Computed values

compound & symmetry & functional & energy of mixing from MgPtO3 and ZnPtO3 in the R3c structure [meV/atom] \\
\hline
MgZnPt2O6 & R3 & B3PW91 & 1.790 \\